Calculated properties

Crystal & Case & Theory & Remark & Reactive chemisorption energy, gas-phase reference (negative = exothermic) [eV] \\
\hline
NF$_3$-adsorbed slab of hydroxylated β-Ga$_2$O$_3$(010) with 5.8 terminal OH and 5.8 bridging OH per nm² & coverage 0.73 per nm², reacted: split into NOF (with O from the surface, unbound) and 2 × F (on Ga), 2 F-N bonds opened & ωB97M-V//r2SCAN+rVV10 & not checked against measurements; other products may be lower & -4.37 \\
WCl$_6$ precursor or reactant on an unpassivated monoclinic HfO$_2$($\bar{1}$11) surface & coverage 0.76 per nm², reacted: split into WCl5 (on Hf and O) and Cl (on Hf), 1 W-Cl bond opened & ωB97M-V//r2SCAN+rVV10 & not checked against measurements; other products may be lower & -3.87 \\
CO on the α-cristobalite SiO$_2$(101) facet with 4.9 NH$_2$ moieties per nm² & coverage 0.61 per nm², reacted: CH2NO (with NH2 from the surface, on Si) & RPBE-D3//r2SCAN+rVV10 & not checked against measurements; the surface is metastable, as it has a lower form; other products may be lower & -0.39 \\
O$_3$ on clean anatase TiO$_2$(001) & coverage 0.78 per nm², reacted: split into O2 (on O and Ti) and O (on O and Ti), 1 O-O bond opened & HSE06-D3//r2SCAN+rVV10 & the real surface's reconstruction is left out; the surface is metastable, as it has a lower form; other products may be lower & -2.15 \\
SiH$_2$I$_2$ on the OH/H-terminated Si$_{0.5}$Ge$_{0.5}$(100) surface (OH on each dimer's Si, H on its Ge, on alternate sides of the row) & coverage 0.82 per nm², reacted: split into SiH2I (on Ge) and I (on Si), 1 I-Si bond opened & ωB97M-V//r2SCAN+rVV10 & not checked against measurements; one random arrangement of the alloy; other products may be lower & -0.84 \\
InMe3 adsorbed on InP(100)-(2×2), ending in P dimers with one H each & coverage 0.72 per nm², reacted: split into InC2H6 (on P) and CH3 (on P), 1 In-C bond opened & HSE06-D3//r2SCAN+rVV10 & not checked against measurements; other products may be lower & -2.49 \\
InMe3 adsorbed on bare Si(111), with adatoms and rest atoms (2×2) & coverage 0.65 per nm², reacted: split into InCH3 (on Si) and 2 × CH3 (on Si), 2 In-C bonds opened & RPBE-D3//r2SCAN+rVV10 & the same calculation in r2SCAN+rVV10 missed its lab check; other products may be lower & -3.89 \\
acetylacetone (enol) adsorbed on hydroxylated MgO(111), with 13.1 bridging OH per nm² & coverage 1.09 per nm², reacted: split into C5H7O2 (unbound) and H (on O), 1 O-H bond opened & rev-vdW-DF2//r2SCAN+rVV10 & not checked against measurements; other products may be lower & -0.64 \\
HI adsorbed on bare monoclinic ZrO2(-111) & coverage 0.75 per nm², reacted: split into I (on Zr) and H (on O), 1 I-H bond opened & RPBE-D3//r2SCAN+rVV10 & not checked against measurements; other products may be lower & -1.81 \\
HBr on H-covered GaN(0001) where H occupies 3/4 of the top-layer Ga atoms & coverage 0.95 per nm², reacted: split into Br (on Ga) and H2 (with H from the surface, unbound), 1 Br-H bond opened & ωB97M-V//r2SCAN+rVV10 & not checked against measurements; the slab has an unscreened polarization field; other products may be lower & -1.57 \\
InMe3 adsorbed on bare amorphous Al2O3 & coverage 0.90 per nm², reacted: split into InC2H6 (on O) and CH3 (on Al), 1 In-C bond opened & r2SCAN+rVV10 & not checked against measurements; one small patch, and a learned potential made the glass; other products may be lower & -2.36 \\
O$_2$ on the clean W-terminated WC(0001) surface & coverage 1.14 per nm², reacted: split into 2 × O (on W), 1 O-O bond opened & vdW-DF2 & the same calculation in r2SCAN+rVV10 missed its lab check; other products may be lower & -9.27 \\
CO on clean Ge(111)-(2×2) with adatoms and rest atoms & coverage 0.60 per nm², reacted: its C on 2 Ge, inserted into a surface bond, and in the surface 1 Ge-Ge bond opened & HSE06-D3//r2SCAN+rVV10 & the same calculation in r2SCAN+rVV10 missed its lab check; other products may be lower & -0.37 \\
Ti(OiPr)4 adsorbed on hydroxylated rutile SnO2(110), with 4.7 terminal OH and 4.7 bridging OH per nm² & coverage 0.58 per nm², reacted: TiC12H29O4 (with H from the surface, on O) & r2SCAN+rVV10 & not checked against measurements; depends on the slab's thickness; other products may be lower & -1.78 \\
Ti(OiPr)4 adsorbed on bare Ti(0001) & coverage 0.64 per nm², reacted: split into TiC9H20O3 (on Ti), H (on Ti) and C3H7O (on Ti), 1 Ti-O and 1 C-H bonds opened & r2SCAN+rVV10 & this method missed its lab check; the slab's magnetism is unchecked; the slab's magnetism is probably much exaggerated; other products may be lower & -5.30 \\
HBr adsorbed at the bare (110) facet of InAs & coverage 0.64 per nm², reacted: split into Br (on In) and H (on As), 1 Br-H bond opened & ωB97M-V//r2SCAN+rVV10 & the same calculation in r2SCAN+rVV10 missed its lab check; other products may be lower & -1.28 \\
CO$_2$ on clean Ta(110) & coverage 0.81 per nm², reacted: split into CO (on Ta) and O (on Ta), 1 C-O bond opened & vdW-DF2 & the same calculation in r2SCAN+rVV10 missed its lab check; other products may be lower & -4.20 \\
O$_3$ adsorbed on bare 4H-SiC(11$\bar{2}$0) & coverage 0.93 per nm², reacted: split into 3 × O (on Si), 2 O-O bonds opened & rev-vdW-DF2//r2SCAN+rVV10 & the same calculation in r2SCAN+rVV10 missed its lab check; other products may be lower & -9.63 \\
SiH2Cl2 adsorbed on Pt(111), with a quarter layer of O in fcc hollows (2×2) & coverage 0.94 per nm², reacted: split into SiCl2 (on O and Pt), H (on Pt) and OH (with O from the surface, unbound), 2 Si-H bonds opened & vdW-DF2 & not checked against measurements; other products may be lower & -2.71 \\
ClF$_3$ adsorbed at the bare (110) facet of GaAs & coverage 0.74 per nm², reacted: split into Cl (on As), F (on As) and 2 × F (on Ga), 3 Cl-F bonds opened & r2SCAN+rVV10 & this method missed its lab check & -8.53 \\
MoCl$_5$ on free-standing monolayer MoS$_2$ with 1/16 of the top-layer S atoms removed & coverage 0.72 per nm², reacted: split into MoCl4 (unbound) and Cl (on Mo), 1 Mo-Cl bond opened & rev-vdW-DF2//r2SCAN+rVV10 & not checked against measurements; other products may be lower & -1.08 \\
O3 adsorbed on TiN(111), with a full layer of F in the places of the next N & coverage 1.08 per nm², reacted: split into O2 (on Ti) and O (on Ti), 1 O-O bond opened & r2SCAN+rVV10 & not checked against measurements; an idealized termination; other products may be lower & -7.81 \\
GaEt3 adsorbed on bare Cu2O(111) & coverage 0.81 per nm², reacted: split into GaC4H10 (on O) and CuC2H5O (with CuO from the surface, unbound), 1 Ga-C bond opened & r2SCAN+rVV10 & not checked against measurements; other products may be lower & -2.88 \\
XeF$_2$* on bixbyite In$_2$O$_3$(111) fluorinated with 3.4 bridging F per nm² & coverage 0.56 per nm², reacted: split into XeF (on O) and F (on In), 1 Xe-F bond opened & rev-vdW-DF2//r2SCAN+rVV10 & not checked against measurements; other products may be lower & -0.88 \\